Simulation summary

Formula  Theory  E<sub>v</sub>(Si) - E<sub>v</sub>(AlGaN<sub>2</sub>) [eV]  E<sub>c</sub>(Si) - E<sub>c</sub>(AlGaN<sub>2</sub>) [eV]
Si (110)/AlGaN<sub>2</sub> (100) [wurtzite (11-20)] heterojunction  r²SCAN+rVV10 with HSE06 band edges  2.17  -1.10